Computed values

r²SCAN+rVV10 predicts that Rb2AgBaCl5 [Cmc21] has a nearest neighbours (Ag–Cl) of 2.53 Å, a nearest neighbours (Ba–Cl) of 3.03 Å and a nearest neighbours (Rb–Cl) of 3.24 Å.

r2SCAN gives SbOCl [P21/c] a nearest neighbours (Sb–O) of 1.96 Å and a nearest neighbours (Sb–Cl) of 2.41 Å.

r²SCAN+rVV10 gives Na2As2Se5 [C2/m] a nearest neighbours (As–Se) of 2.35 Å, a nearest neighbours (Se–Se) of 2.69 Å and a nearest neighbours (Na–Se) of 2.88 Å.

r2SCAN gives ZrTi2Al3 [Cmmm] a nearest neighbours (Ti–Ti) of 2.76 Å, a nearest neighbours (Al–Al) of 2.83 Å and a nearest neighbours (Zr–Al) of 2.91 Å.

r2SCAN gives Nb6C2N [P-3m1] a nearest neighbours (Nb–C) of 2.17 Å and a nearest neighbours (Nb–N) of 2.17 Å.

r²SCAN+U gives KSrCrO4 [Pnma] a nearest neighbours (Cr–O) of 1.68 Å, a nearest neighbours (Sr–O) of 2.54 Å and a nearest neighbours (K–O) of 2.58 Å.

r2SCAN gives Ce2Co3Ge5 [Ibam] a nearest neighbours (Co–Ge) of 2.31 Å and a nearest neighbours (Ce–Ge) of 2.92 Å.

r²SCAN+rVV10 gives SrS2O6 [R3] a nearest neighbours (S–O) of 1.46 Å and a nearest neighbours (Sr–O) of 2.51 Å.

r2SCAN predicts that Ca6Al2Bi [Immm] has a nearest neighbours (Al–Al) of 2.57 Å, a nearest neighbours (Ca–Al) of 3.15 Å and a nearest neighbours (Ca–Bi) of 3.33 Å.

r2SCAN gives La3O2N [Pnma] a nearest neighbours (La–N) of 2.53 Å and a nearest neighbours (La–O) of 2.57 Å.

r²SCAN+rVV10 gives Rb4PaU3Te8 [R-3m] a nearest neighbours (Pa–Te) of 3.15 Å, a nearest neighbours (U–Te) of 3.17 Å and a nearest neighbours (Rb–Te) of 3.61 Å.

r2SCAN predicts that Y2Co3Ge5 [Ibam] has a nearest neighbours (Co–Ge) of 2.28 Å and a nearest neighbours (Y–Ge) of 2.85 Å.

r²SCAN+rVV10 gives C5H9Br3O2 [P21/m] a nearest neighbours (C–H) of 1.09 Å, a nearest neighbours (C–O) of 1.43 Å and a nearest neighbours (C–Br) of 1.94 Å.

r2SCAN predicts that Y4SnC2S [P-6m2] has a nearest neighbours (Y–C) of 2.50 Å, a nearest neighbours (Y–S) of 2.84 Å and a nearest neighbours (Y–Sn) of 3.35 Å.

r²SCAN+rVV10 gives RbPbCuBr4 [P21/m] a nearest neighbours (Cu–Br) of 2.39 Å, a nearest neighbours (Pb–Br) of 3.00 Å and a nearest neighbours (Rb–Br) of 3.31 Å.

r2SCAN predicts that Ag3SeS [C2/m] has a nearest neighbours (Ag–S) of 2.42 Å and a nearest neighbours (Ag–Se) of 2.59 Å.

r2SCAN predicts that Ca4Al5 [P63/mmc] has a nearest neighbours (Al–Al) of 2.73 Å and a nearest neighbours (Ca–Al) of 3.12 Å.

r2SCAN gives CrNi2 [C2/m] a nearest neighbours (Ni–Ni) of 2.47 Å and a nearest neighbours (Cr–Ni) of 2.50 Å.

r2SCAN gives V6WGe [Amm2] a nearest neighbours (V–V) of 2.55 Å, a nearest neighbours (V–Ge) of 2.59 Å and a nearest neighbours (V–W) of 2.59 Å.

r²SCAN+U predicts that SrCa7Mn6Fe2O24 [Amm2] has a nearest neighbours (Mn–O) of 1.88 Å, a nearest neighbours (Fe–O) of 1.90 Å, a nearest neighbours (Ca–O) of 2.30 Å and a nearest neighbours (Sr–O) of 2.39 Å.

r2SCAN gives CaAgSn2 [Cmcm] a nearest neighbours (Ag–Sn) of 2.90 Å and a nearest neighbours (Ca–Sn) of 3.22 Å.

r2SCAN predicts that Mg2Ni3Ga [R-3m] has a nearest neighbours (Ni–Ga) of 2.38 Å and a nearest neighbours (Mg–Ni) of 2.79 Å.

r²SCAN+rVV10 gives KYI4 [C2/m] a nearest neighbours (Y–I) of 2.98 Å and a nearest neighbours (K–I) of 3.46 Å.

r2SCAN gives Ba4Ag [I4/m] a nearest neighbours (Ba–Ag) of 3.56 Å.